{"compound": "ZnTe, doped with 10^20.4 cm⁻³ Li and 10^20.2 cm⁻³ Al, grown at 1000 °C with anion share 0.95", "method": "HSE (33% exact exchange) defect and phase energies in mass action", "log₁₀ of the solute saturation concentration in cm⁻³": 20.61, "μ − μ_sat [eV]": -0.0618}